Within r²SCAN+rVV10, the reaction O-H* + Si2H6 → O-SiH2(SiH3)* + H2 on methylated amorphous SiO2 (a model of SiOCH), with 2.8 Si-CH3 and 1.4 OH per nm² (1.45 nm² cell) (remark: this method missed its lab check on barriers; one patch of a glass that a learned potential made; the slab may have a lower form) is found to have a surface reaction barrier starting from the adsorbed state of 1.58 eV and a transition-state energy relative to the separated reactants of 1.18 eV. Within HSE06-D3(BJ)//r²SCAN+rVV10 with a ωB97M-V cluster correction, the etch step (*Si)3Si(NH2) + HF(g) → (*Si)2SiF(NH2) + *SiH (HF breaking the Si-Si back bond) on H-terminated Si(111) (one H per surface Si atom) (simulation box with 1.15 nm² in-plane area) (remark: r2SCAN+rVV10 missed its lab check on barriers) is found to have an E_act (adsorbed reactants → TS) of 2.14 eV, a transition-state energy relative to the separated reactants of 1.68 eV and a reverse barrier of 2.12 eV. Within r²SCAN+rVV10, the reaction SiHCl3(g) → SiHCl2* + Cl* (dissociative adsorption) at the two atoms of one dimer (bare Si and bare Si) on otherwise H-covered Si(001)-2×1, with one Ge atom just under the site (2.36 nm² cell) (remark: this method missed its lab check on barriers) is found to have a barrier height referenced to the adsorbed state of 0.17 eV, a transition-state energy relative to the separated reactants of -0.16 eV, a reverse barrier of 2.25 eV and an overall energy barrier (largest rise from any state to a later one) of 0.17 eV. The reaction [C11H19O2]* + MoCl5 → Cl* + [C11H19O2]MoCl4 at a full inhibitor layer of 2,2,6,6-tetramethyl-3,5-heptanedione (enol) (bound by Hthd + NH2* → C11H19O2* + NH3; 1.7 per nm²), less one molecule per cell, on a-Si3N4 with 4.3 NH2/nm² and 4.3 NH/nm² (1.16 nm² of surface per supercell) was studied in HSE06-D3(BJ)//r²SCAN+rVV10 (remark: not checked against measurements; a higher saddle may lie on the way; from a constrained structure, not a true saddle; its edge-sharing tetrahedra may be unusually reactive; its electronic state is in doubt; one patch of a glass that a learned potential made; the adsorbed precursor is ionized, so this holds only at about one per cell; the reference layer relaxed to a lower form; the slab has a lower form), where its surface reaction barrier starting from the adsorbed state equals 3.87 eV.